DFT results

## tetragonal MnCl2 in P42/mnm, No. 136
a study of an altermagnet's splitting in HSE06 (with r²SCAN+U+rVV10's k-mesh correction) results
mean altermagnetic spin-splitting energy calculated with the HSE06 hybrid functional: 0.126 eV

## monoclinic Fe6O(PO4)4(OH)2·H2O in C2, No. 5
a study of an altermagnet's splitting in HSE06 (with r²SCAN+U's k-mesh correction) results
remark: from a coarse k-mesh
mean altermagnetic spin-splitting energy calculated with the HSE06 hybrid functional: 0.235 eV

## monoclinic OsO2F in P21/c, No. 14
a test of r²SCAN+rVV10's magnetic order (no splitting calculated) results
mean altermagnetic spin-splitting energy calculated with the HSE06 hybrid functional: 0.000 eV

## monoclinic Li3Fe2PdF12 in P21/c, No. 14
a study of an altermagnet's splitting in HSE06 (with r²SCAN+U's k-mesh correction) results
remark: from a coarse k-mesh
mean altermagnetic spin-splitting energy calculated with the HSE06 hybrid functional: 0.020 eV

## monoclinic CrF4 in P21/c, No. 14
a test of r²SCAN+U's magnetic order (no splitting calculated) results
mean altermagnetic spin-splitting energy calculated with the HSE06 hybrid functional: 0.000 eV

## tetragonal Sr2CuFeO3S in P4/nmm, No. 129
a test of r²SCAN's magnetic order (no splitting calculated) results
mean altermagnetic spin-splitting energy calculated with the HSE06 hybrid functional: 0.000 eV

## tetragonal Sr2Mg2Mn2Ge3 in I4mm, No. 107
a study of an altermagnet's splitting in HSE06 (with r²SCAN's k-mesh correction) results
remark: from a coarse k-mesh
mean altermagnetic spin-splitting energy calculated with the HSE06 hybrid functional: 0.081 eV

## wurtz-kesterite Ag2FeSiS4
a test of r²SCAN's magnetic order (no splitting calculated) results
mean altermagnetic spin-splitting energy calculated with the HSE06 hybrid functional: 0.000 eV

## monoclinic Mn2I3Cl in C2, No. 5
a study of an altermagnet's splitting in HSE06 (with r²SCAN+U+rVV10's k-mesh correction) results
mean altermagnetic spin-splitting energy calculated with the HSE06 hybrid functional: 0.073 eV

## orthorhombic Li3MnPS in I212121, No. 24
a study of an altermagnet's splitting in HSE06 (with r²SCAN's k-mesh correction) results
remark: from a coarse k-mesh
mean altermagnetic spin-splitting energy calculated with the HSE06 hybrid functional: 0.155 eV

## Cu(OH)F in P212121
a test of r²SCAN's magnetic order (no splitting calculated) results
mean altermagnetic spin-splitting energy calculated with the HSE06 hybrid functional: 0.000 eV

## monoclinic Na2Fe2TeSe3 in C2, No. 5
a study of an altermagnet's splitting in HSE06 (with r²SCAN's k-mesh correction) results
remark: from a coarse k-mesh
mean altermagnetic spin-splitting energy calculated with the HSE06 hybrid functional: 0.108 eV

## orthorhombic SrCaCo2O5 in Pmc21, No. 26
a test of r²SCAN's magnetic order (no splitting calculated) results
mean altermagnetic spin-splitting energy calculated with the HSE06 hybrid functional: 0.000 eV

## orthorhombic NaPrMn2O6 in Pmn21, No. 31
a study of an altermagnet's splitting in HSE06 (with r²SCAN's k-mesh correction) results
remark: from a coarse k-mesh
mean altermagnetic spin-splitting energy calculated with the HSE06 hybrid functional: 0.018 eV

## orthorhombic VCl3 in Fddd, No. 70
a test of r²SCAN+U+rVV10's magnetic order (no splitting calculated) results
mean altermagnetic spin-splitting energy calculated with the HSE06 hybrid functional: 0.000 eV

## tetragonal CaMn2Sb2 in P42mc, No. 105
a study of an altermagnet's splitting in HSE06 (with r²SCAN's k-mesh correction) results
remark: from a coarse k-mesh
mean altermagnetic spin-splitting energy calculated with the HSE06 hybrid functional: 0.096 eV

## cubic Cs2KCuF6 in Fm-3m, No. 225
a test of r²SCAN's magnetic order (no splitting calculated) results
mean altermagnetic spin-splitting energy calculated with the HSE06 hybrid functional: 0.000 eV

## monoclinic RbCu2F5 in C2/c, No. 15
a study of an altermagnet's splitting in HSE06 (with r²SCAN's k-mesh correction) results
remark: from a coarse k-mesh
mean altermagnetic spin-splitting energy calculated with the HSE06 hybrid functional: 0.066 eV

## orthorhombic Ni2(BO3)F in Pna21, No. 33
a study of an altermagnet's splitting in HSE06 (with r²SCAN+U's k-mesh correction) results
remark: from a coarse k-mesh
mean altermagnetic spin-splitting energy calculated with the HSE06 hybrid functional: 0.009 eV

## LiMnO2 in P21/c
a test of r²SCAN's magnetic order (no splitting calculated) results
mean altermagnetic spin-splitting energy calculated with the HSE06 hybrid functional: 0.000 eV

## monoclinic MgNiS4 in P21/c, No. 14
a test of r²SCAN's magnetic order (no splitting calculated) results
mean altermagnetic spin-splitting energy calculated with the HSE06 hybrid functional: 0.000 eV

## monoclinic LiLaReO5 in C2/c, No. 15
a test of r²SCAN's magnetic order (no splitting calculated) results
mean altermagnetic spin-splitting energy calculated with the HSE06 hybrid functional: 0.000 eV

## monoclinic Y4MnFe3O12 in P21/c, No. 14
a study of an altermagnet's splitting in HSE06 (with r²SCAN's k-mesh correction) results
remark: from a coarse k-mesh
mean altermagnetic spin-splitting energy calculated with the HSE06 hybrid functional: 0.134 eV

## tetragonal Cu2SiO4 in I41/amd, No. 141
a test of r²SCAN's magnetic order (no splitting calculated) results
mean altermagnetic spin-splitting energy calculated with the HSE06 hybrid functional: 0.000 eV

## orthorhombic Mn2SnCl6 in Pnnm, No. 58
a study of an altermagnet's splitting in HSE06 (with r²SCAN+U's k-mesh correction) results
mean altermagnetic spin-splitting energy calculated with the HSE06 hybrid functional: 0.059 eV

## cubic CsMn2F6 in Fd-3m, No. 227
a test of r²SCAN's magnetic order (no splitting calculated) results
mean altermagnetic spin-splitting energy calculated with the HSE06 hybrid functional: 0.000 eV

## RbFeBr3 in I4/mcm
a test of r²SCAN's magnetic order (no splitting calculated) results
mean altermagnetic spin-splitting energy calculated with the HSE06 hybrid functional: 0.000 eV

## NaFeO2 in Pna21
a study of an altermagnet's splitting in HSE06 (with r²SCAN+U's k-mesh correction) results
mean altermagnetic spin-splitting energy calculated with the HSE06 hybrid functional: 0.026 eV

## O3-NaCrO2 in R-3m
a test of r²SCAN's magnetic order (no splitting calculated) results
mean altermagnetic spin-splitting energy calculated with the HSE06 hybrid functional: 0.000 eV

## BaErFe4O7 in C2
a test of r²SCAN+U's magnetic order (no splitting calculated) results
mean altermagnetic spin-splitting energy calculated with the HSE06 hybrid functional: 0.000 eV

## SrCdOsO5 in C2/c
a study of an altermagnet's splitting in HSE06 (with r²SCAN's k-mesh correction) results
remark: from a coarse k-mesh
mean altermagnetic spin-splitting energy calculated with the HSE06 hybrid functional: 0.056 eV

## orthorhombic Rb2CuCl4 in Cmce, No. 64
a test of r²SCAN+rVV10's magnetic order (no splitting calculated) results
mean altermagnetic spin-splitting energy calculated with the HSE06 hybrid functional: 0.000 eV